- Cu1 Na1 Se1 Sn2 Te2 [P6$_3$mc, No. 186]: HSEsol calculated energy band gap 1.4 eV
- As1 Li5 Pd2 [P4/mmm, No. 123]: r²SCAN calculated energy band gap 0.0 eV